Compound; Symmetry; System; Functional; Remark; V–O nearest-neighbour bond length for charge -4 [Å]; off-center distance of the V dopant, charge state -4 [Å]
ferroelectric LiTaO3; R3c; vanadium (V, which isn't a vacancy) on Ta's site; DD-RSH-CAM; this charge state isn't settled; 2.09; 0.09